{"compound": "(-111)-oriented monoclinic HfO2 after surface hydroxylation (2.3 × 10¹⁴ terminal and 2.3 × 10¹⁴ bridging OH groups/cm²)", "system": "C atom (bonded to 3 H and C; one of 3 alike) of intact adsorbed AlEt3, coverage 0.76 × 10¹⁴ cm⁻²", "method": "r²SCAN+rVV10", "remark": "a bond of the surface opens", "length of the C–H bond [Å]": 1.09, "internuclear distance of the carbon-carbon bond [Å]": 1.54, "vertical offset Δz from the highest non-H atom of the pre-adsorption surface [Å]": 2.4}
{"compound": "bare Ir(111) slab", "system": "C atom (in CH3Ga; bonded to 3 H and Ga) of reacted GaMe3 (split into CH3Ga (on Ir) and 2 × CH3 (on Ir)), coverage 0.98 × 10¹⁴ cm⁻²", "method": "r²SCAN+rVV10", "remark": "other products may be lower", "length of the C–H bond [Å]": 1.09, "length of the C–Ga bond [Å]": 1.94, "vertical offset Δz from the highest non-H atom of the pre-adsorption surface [Å]": 3.9}
{"compound": "α-cristobalite SiO2(101) surface with 2.4 OSi(CH3)3 and 2.4 OH groups per nm²", "system": "surface C atom (bonded to 3 H, and to O of the adsorbate; 1.3 Å below the adsorbate-free surface's top heavy atom) beside reacted O2 (turned into CH3O2 (with CH3 from the slab, on Si)), coverage 0.61 × 10¹⁴ cm⁻²", "method": "r²SCAN+rVV10", "remark": "one of several forms of this termination; other products may be lower", "length of the C–H bond [Å]": 1.09, "C–O bond length to the adsorbate [Å]": 1.42}
{"compound": "bare Mo(110) slab", "system": "C atom (in C12H11Mo; bonded to H and 2 C, and to Mo of the surface) of reacted Mo(C6H6)2 (split into C12H11Mo (on Mo) and H (on Mo)), coverage 0.89 × 10¹⁴ cm⁻²", "method": "r²SCAN+rVV10", "remark": "other products may be lower", "length of the C–H bond [Å]": 1.09, "length of the shortest carbon–carbon bond [Å]": 1.44, "length of the longest carbon–carbon bond [Å]": 1.45, "C(adsorbate)-Mo(surface) bond distance [Å]": 2.40, "vertical offset Δz from the highest non-H atom of the pre-adsorption surface [Å]": 2.5}
{"compound": "diamond cubic Si", "system": "hydrogen in an interstitial position next to carbon in an interstitial position, q = -1, point group C1", "method": "PBEsol at r²SCAN's lattice", "bond length r(C–H) at the defect centre (64-site cell, one-point Brillouin-zone sampling) [Å]": 1.121}
{"compound": "bare Ru(0001)", "system": "C atom (in C4H10NSi; bonded to 2 H, N and C; one of 2 alike) of reacted SiH3(NEt2) (split into C4H10NSi (on Ru) and 3 × H (on Ru)), coverage 0.99 per nm²", "method": "r²SCAN+rVV10", "remark": "other products may be lower", "length of the C–H bond [Å]": 1.10, "length of the C–N bond [Å]": 1.48, "internuclear distance of the carbon-carbon bond [Å]": 1.52, "vertical offset Δz from the highest non-H atom of the pre-adsorption surface [Å]": 2.9}
{"compound": "clean α-Al2O3(0001) slab", "system": "C atom (bonded to 3 H and C; one of 2 alike) of intact adsorbed ZnEt2, coverage 0.73 × 10¹⁴ cm⁻²", "method": "r²SCAN+rVV10", "remark": "at best metastable, as a reacted form is lower", "length of the C–H bond [Å]": 1.09, "internuclear distance of the carbon-carbon bond [Å]": 1.54, "vertical offset Δz from the highest non-H atom of the pre-adsorption surface [Å]": 3.0}